| compound | system | theory | remark | highest harmonic wavenumber of the defect's atoms, with the host held [cm-1] | Bader charge of that F [e] |
|---|---|---|---|---|---|
| substitutional F on the O site in amorphous In-Ga-O (In:Ga = 1:5) | charge -1, as a fluoride ion, with two electrons trapped near it, with F bonded to Ga at 1.89 Å, Ga at 2.05 Å | r²SCAN | a learned potential made the glass; in a larger cell the conduction band may take its electrons | 410 | -0.78 |